Calculated properties

one-shot HSE06 on r2SCAN+rVV10 orbitals and geometries predicts that the 3-cation-layer unsupported (100) slab of anatase TiO2 (space group I41/amd) (clean slab) (remark: this method missed its lab check; it may have no barrier to the lower form; only metastable; the k-mesh can miss a band edge) has an E_vac − E_VBM(bulk) averaged over both surfaces of 7.76 eV.